Calculated properties

Formula	Space group	Case	Theory	Remark	Result
Ta₂NbC₃	#38	-	DFT (r2SCAN)	-	lattice constant a 2.864 Å; unit cell dimension b 3.049 Å; lattice parameter c 15.85 Å; density 11.78 g/cm³; average nearest-neighbor distance 2.260 Å; average bond length from C to its 6 closest atoms 2.270 Å
Cd₅ZnSSe₅	#146	-1% biaxial strain in the (0001) plane	HSE12s	-	calculated band-gap energy 1.85 eV
Zr₂VN	#71	-	DFT-PBEsol	-	lowest zone-center optical phonon frequency (negative if imaginary) 169.0 1/cm; electron-phonon coupling strength λ 0.490; 300 K electron mean free path 3.224 nm
ordered Al₀.₅In₀.₅GaS₂Se	#1	+2.4% uniaxial strain along [010], other dimensions held	hybrid DFT (HSE06)	-	calculated band-gap energy 1.65 eV
Mo₂ReSSe₅	#8	-1.6% biaxial strain in the (001) plane	r2SCAN+D3(BJ)	without LO-TO splitting	ω_max(Γ) 391 1/cm
Sr₂CdBi₂	#36	-	DFT-PBEsol	-	lowest zone-center optical phonon frequency (negative if imaginary) 38.84 1/cm
FePt₂Ni	#12	-	DFT-PBEsol	-	total magnetic moment per atom 1.12 μB/atom
ordered Cd₀.₅Mg₀.₅S₀.₅Se₀.₅	#115	-	HISS+SOC	-	calculated smallest valence-to-conduction band gap at the same k-point 3.060 eV
perovskite Ti₃AlC	-	-	PBEsol+DMFT	-	largest long-lived d-shell local moment in the paramagnetic state 0.130 μ_B; largest instantaneous d-shell magnetic moment 1.602 μ_B; quasiparticle mass renormalisation 1.187
TaAl₂	#180	at 10 GPa	MS-PBEl	-	average volume per atom 15.6 Å³ per atom
Rh₅Zn	#123	+2.4% biaxial strain in the (001) plane, other dimensions held	SevenNet-0 (machine-learned potential)	-	lowest zone-center optical phonon frequency (negative if imaginary) 57.31 1/cm
hexagonal InGaO₃	#194	-2.25% uniaxial strain along [11-20], other dimensions held	r2SCAN+D4	-	E_strain 5.675 meV/atom; σ (uniaxial, tension positive) -7.213 GPa